Calculations on an O atom (bonded to 2 Ga and 1 Zn; 3.92 Å from the defect) at interstitial H (charge -1; as H on metal; nearest metals Zn at 1.7 Å, Zn at 1.8 Å, Zn at 3.5 Å, Ga at 3.6 Å and In at 3.7 Å) in amorphous InGaZnO4 of low density (5.24 g/cm³) with HSE06 on r2SCAN geometries (remark: such values missed their lab check; a learned potential made the glass; usually not the lowest form at this charge; includes a lasting rearrangement of the glass) yield a quadrupole coupling C_Q of ¹⁷O of 4.37 MHz. Calculations on an O atom (bonded to 2 Ga and 1 Zn; 3.80 Å from the defect) at an O vacancy (charge +2; the missing O was bonded to 1 In, 1 Ga and 1 Zn; nearest metals Ga at 2.3 Å, Zn at 2.4 Å, In at 2.5 Å, Ga at 2.7 Å and Zn at 3.2 Å) in In-Ga-Zn oxide (amorphous, 1:3:6 metal atomic ratio) with r2SCAN meta-GGA (remark: such values missed their lab check; a learned potential made the glass) yield a quadrupole coupling C_Q of ¹⁷O of 6.10 MHz and a field-gradient asymmetry η of 0.53. Calculations on an O atom (bonded to 1 In and 2 Zn; 3.48 Å from the defect) at an O vacancy holding two H (charge +2; as one H on metal and a hydroxyl; the missing O was bonded to 3 In; nearest metals In at 2.0 Å, In at 2.2 Å, In at 2.2 Å, Ga at 3.0 Å and Zn at 3.1 Å) in In-Ga-Zn oxide (amorphous, 4:2:3 metal atomic ratio) with r2SCAN meta-GGA (remark: such values missed their lab check; a learned potential made the glass) yield a quadrupole coupling C_Q of ¹⁷O of 4.43 MHz and a field-gradient asymmetry η of 0.68. Calculations on an O atom (bonded to 3 In and 1 Ga; 2.96 Å from the defect) at an O vacancy holding one H (charge +1; as H on metal; the missing O was bonded to 3 In and 1 Zn; nearest metals Zn at 1.9 Å, In at 2.2 Å, In at 2.3 Å, In at 2.7 Å and Zn at 3.6 Å) in In-Ga-Zn oxide (amorphous, 1:1:2 metal atomic ratio) with r2SCAN meta-GGA (remark: such values missed their lab check; a learned potential made the glass; includes a lasting rearrangement of the glass) yield a quadrupole coupling C_Q of ¹⁷O of 2.00 MHz and a field-gradient asymmetry η of 0.73. Calculations on an O atom (bonded to 2 In, 1 Ga and 1 Zn at 1.84 to 2.60 Å) in amorphous In-Ga-Zn oxide (In:Ga:Zn = 3:1:2) (defect-free, quenched sample 4) with HSE06 on r2SCAN geometries (remark: such values missed their lab check; a learned potential made the glass) yield a quadrupole coupling C_Q of ¹⁷O of 4.36 MHz. Calculations on an O atom (bonded to 1 In and 2 Ga; 3.27 Å from the defect) at an O vacancy (charge 0; the missing O was bonded to 1 Ga and 2 Zn; nearest metals Ga at 1.6 Å, Zn at 1.6 Å, Zn at 2.8 Å, Zn at 3.0 Å and Zn at 3.3 Å) in In-Ga-Zn oxide (amorphous, 2:1:1 metal atomic ratio) with LAK on r2SCAN geometries (remark: such values missed their lab check; a learned potential made the glass) yield a quadrupole coupling C_Q of ¹⁷O of 4.80 MHz. With HSE06 on r2SCAN geometries, we obtain for an O atom (bonded to 3 In and 1 Zn; 2.84 Å from the defect) at an O vacancy holding two H (charge 0; as two H on metals; the missing O was bonded to 3 In and 1 Ga; nearest metals Ga at 1.8 Å, In at 2.3 Å, In at 2.7 Å, In at 2.7 Å and In at 3.4 Å) in amorphous In-Ga-Zn oxide (In:Ga:Zn = 3:1:1) (remark: such values missed their lab check; a learned potential made the glass; the sign means little, as η is near 1) a quadrupole coupling C_Q of ¹⁷O of 2.09 MHz. With r2SCAN meta-GGA, we obtain for an O atom (bonded to 2 In and 1 Zn; 3.05 Å from the defect) at interstitial H (charge -1; as a hydroxyl; nearest metals Zn at 2.6 Å, In at 2.8 Å, In at 2.9 Å, In at 3.1 Å and In at 3.1 Å) in In-Ga-Zn oxide (amorphous, 5:1:3 metal atomic ratio) (remark: such values missed their lab check; a learned potential made the glass; metals trap two of the electrons, and in HSE06 such forms are almost never as stable as charge +1; includes a lasting rearrangement of the glass) a quadrupole coupling C_Q of ¹⁷O of 4.74 MHz and a field-gradient asymmetry η of 0.48.